Computed values

Crystal & Symmetry & Case & Theory & Remark & Substitution energy [eV] \\
\hline
CuPS$_3$ & P4$_2$/mnm & point defect $\mathrm{Sn_{P}}$, 1/8 substitution & r²SCAN+SOC & doubtful: it includes the strain energy of another functional's geometry & 0.14 \\
Co$_2$RuSc$_3$Sn$_3$ & P$\bar{6}$2m & point defect $\mathrm{In_{Sn}}$, 1/9 substitution & HSE06 & doubtful: it includes the strain energy of another functional's geometry & -1.01 \\
body-centered cubic Ta & - & point defect $\mathrm{Sc_{Ta}}$, 1/32 substitution & PET-OMat-S (machine-learned potential) & - & 0.94 \\
MgZn2O3 & Amm2 & Mn substituting for Zn (site 3 of 4), 1 in 8 & r²SCAN+rVV10 & - & -0.50 \\
CuIrRhSi & F$\bar{4}$3m & point defect $\mathrm{Li_{Cu}}$, 1/8 substitution & r²SCAN & - & -1.50 \\
GaPd$_9$Zr$_2$ & P4/mmm & point defect $\mathrm{Ti_{Zr}}$, 1/4 substitution & PET-OMAD-S (machine-learned potential) & - & 0.73 \\
ordered In$_{0.6}$Al$_{0.4}$P$_{0.2}$Sb$_{0.8}$ & R3m & point defect $\mathrm{As_{Sb}}$ (site 2 of 4), 1/16 substitution & HSE06 & - & -0.37 \\
As$_4$In$_2$SnZn & I$\bar{4}$2m & point defect $\mathrm{Ge_{As}}$, 1/16 substitution & HSE06 & doubtful: the cell isn't fully relaxed & 1.52 \\
AuIn$_5$La & P4/mmm & point defect $\mathrm{Al_{In}}$ (12-fold site), 1/20 substitution & HSE06 & doubtful: it includes the strain energy of another functional's geometry & 0.36 \\
S$_4$Te$_2$W$_3$ & Cm & point defect $\mathrm{Mo_{W}}$ (next to 5 S and 1 Te), 1/9 substitution & r²SCAN+D3(BJ) & - & -0.34 \\
Bi$_3$STe$_2$ & P$\bar{3}$m1 & point defect $\mathrm{Si_{Bi}}$ (next to 3 Bi), 1/18 substitution & LDA & doubtful: it includes the strain energy of another functional's geometry & 1.21 \\
Ba3ScZr2O9 & P-3m1 & K substituting for Ba (site 2 of 2), 1 in 6 & PBEsol & - & 4.52 \\
C11b PdTi$_2$ & - & point defect $\mathrm{Lu_{Ti}}$, 1/18 substitution & r²SCAN & - & 0.55 \\
AlCoNb & I4mm & point defect $\mathrm{Ta_{Nb}}$, 1/9 substitution & r²SCAN & - & 0.05 \\
Co3ZnGa2 & P4/mmm & Fe substituting for Co (next to 8 Ga), 1 in 12 & PBEsol & - & 0.45 \\
In$_2$O$_7$Si$_2$ & C2/m & point defect $\mathrm{Hg_{In}}$, 1/6 substitution & HSE06 & - & 5.44 \\